Q: What does r2SCAN+rVV10 give for BPS4 [I-4]?
A: The mass per unit volume is 2.52 g/cm3, the formation energy with respect to competing phases is -28 meV/atom and the E_coh per atom is 4.05 eV per atom.
Experimentally, BPS4 (α, orthorhombic, I222) has a density of 2.12 g/cm³ (calculated from measured lattice parameters, X-ray).

Task: estimate the r²SCAN result for KNaSiF6 [F-43m].
Answer: mass per unit volume 2.73 g/cm3, formation energy with respect to competing phases 15 meV/atom and E_coh per atom 4.69 eV per atom

Task: estimate the r²SCAN result for Be1 O4 Rb2 Ti1 [F-43m, No. 216].
Answer: mass per unit volume 3.89 g/cm3 and E_coh per atom 5.33 eV per atom

Q: What does r²SCAN give for CaCu5 [P6/mmm]?
A: The mass per unit volume is 6.72 g/cm3, the E_coh per atom is 3.71 eV per atom and the electronic DOS g(EF) is 0.38 per eV per atom.

Q: What does r2SCAN+rVV10 give for F4 Sc1 Tl1 [C2/c, No. 15]?
A: The mass per unit volume is 5.71 g/cm3, the formation energy with respect to competing phases is 3 meV/atom and the E_coh per atom is 5.21 eV per atom.

Task: estimate the r²SCAN result for rock-salt HfC [Fm-3m, No. 225].
Answer: mass per unit volume 12.66 g/cm3, E_coh per atom 8.07 eV per atom and electronic DOS g(EF) 0.12 per eV per atom
Experimentally, it has a density of 12.3 g/cm³ (rocksalt, 298 K) and a cohesive energy of 8.05 eV per atom (cubic, atomization energy from thermochemical data at 298 K).

Q: What does r2SCAN+rVV10 give for Br2 Cs1 Li1 [P4/nmm, No. 129]?
A: The mass per unit volume is 3.85 g/cm3, the formation energy with respect to competing phases is 1 meV/atom and the E_coh per atom is 3.24 eV per atom.

Task: estimate the r2SCAN+rVV10 result for Ag1 Al1 Se4 Zn2 [I-42m, No. 121].
Answer: mass per unit volume 5.17 g/cm3, formation energy with respect to competing phases 10 meV/atom and E_coh per atom 3.40 eV per atom

Task: estimate the r²SCAN result for As1 Ba1 K1 [F-43m, No. 216].
Answer: mass per unit volume 3.51 g/cm3, formation energy with respect to competing phases 19 meV/atom and E_coh per atom 2.89 eV per atom

Q: What does r²SCAN give for Li3(SO4)Br [P63mc]?
A: The mass per unit volume is 2.72 g/cm3, the formation energy with respect to competing phases is 19 meV/atom and the E_coh per atom is 4.22 eV per atom.

Q: What does r2SCAN+rVV10 give for Na2 S2 Zn1 [Ibam, No. 72]?
A: The mass per unit volume is 2.86 g/cm3, the formation energy with respect to competing phases is 15 meV/atom and the E_coh per atom is 3.19 eV per atom.

Task: estimate the r2SCAN+rVV10 result for Ag2 Cs2 Te4 Zr1 [C222, No. 21].
Answer: mass per unit volume 5.52 g/cm3 and E_coh per atom 3.59 eV per atom

Task: estimate the r²SCAN result for Be3N2 [Ia-3].
Answer: mass per unit volume 2.74 g/cm3 and E_coh per atom 5.41 eV per atom
As measured, Be3N2 (Ia-3) has a density of 2.71 g/cm³ (printed as specific gravity).

Q: What does r²SCAN give for Hf2 O1 [P-3m1, No. 164]?
A: The mass per unit volume is 13.49 g/cm3, the E_coh per atom is 7.04 eV per atom and the electronic DOS g(EF) is 0.214 per eV per atom.

Q: What does r2SCAN+rVV10 give for Ag3NbTe4 [P-43m]?
A: The mass per unit volume is 6.05 g/cm3, the formation energy with respect to competing phases is 9 meV/atom and the E_coh per atom is 3.54 eV per atom.

Q: What does r²SCAN give for Ir1 O4 Ta1 [P21212, No. 18]?
A: The mass per unit volume is 10.98 g/cm3 and the E_coh per atom is 6.46 eV per atom.